Within r²SCAN with a full core hole, an O atom (of a hydroxyl; neighbours Ga at 1.84 Å (which has 4 O), Zn at 2.02 Å (5 O); H at 0.983 Å; 0.98 Å from the defect) at interstitial H (charge +1; as a hydroxyl; nearest metals Ga at 2.4 Å, Zn at 2.5 Å, In at 2.9 Å, Zn at 3.0 Å and Ga at 3.3 Å) in amorphous InGaZnO4 (cooled at 3 K/ps) (1 eV broadening, energy scale calibrated to ZnO's measured peak) (remark: not checked against measurements; a learned potential made the glass) is found to have a cross section at the 1st of 2 maxima in the O K-edge NEXAFS spectrum of 1.40 Mb and a σ_peak (O K-edge, 2nd of 2 peaks) of 0.52 Mb.